First-principles data

Crystal, Space group, System, Theory, Remark, Formation enthalpy [eV]
Cd7Se5Te2, "R3m, no. 160", "neutral antisite Cd on the Te sublattice (site 2 of 2), 42-atom supercell, elemental reference states", PBEsol, -, 2.5
Pt12AgZn3, P4/mmm, "neutral Ag-on-Zn antisite (site 1 of 2), 32-atom cell, from the pure elements", r²SCAN+SOC, doubtful: it includes the strain energy of another functional's geometry, 1.6